Calculated properties

Task: estimate the r²SCAN+rVV10 result for a silicon interstitial defect (Si<sub>i</sub>) in rhombohedral antimony tritelluride.
Answer: closest silicon–tellurium distance, charge state +2 2.54 Å